With r²SCAN, we obtain for carbon trapped by the aluminum vacancy in TiAlN2 [I41/amd, No. 141] (C adjacent to 1 N, with N of the host shifted off the regular lattice sites) a nearest C–N separation of 1.25 Å, an off-center displacement of C from the vacancy at the nearest ideal N site of 0.60 Å and a shortest C–V_Al distance of 2.0 Å.